DFT results

DFT-PBEsol gives W₂MoSi₄Ge₂ (space group C2, monoclinic) an excess enthalpy over a mechanical mixture of C222 W₂MoSi₆ and C222 W₂MoGe₆ of 27.82 meV atom⁻¹.
LAK predicts that W₂MoSi₅Ge (space group C2, monoclinic) (remark: doubtful: it includes the strain energy of another functional's geometry) has an excess enthalpy over a mechanical mixture of C222 W₂MoSi₆ and C222 W₂MoGe₆ of 14.76 meV atom⁻¹.